First-principles data

IrSbS (Pca21), start: r²SCAN, carriers: electrons / G₀W₀@r2SCAN, with spin-orbit coupling where it matters, at 300 K / density-of-states mass of the electrons by G0W0 0.58 mₑ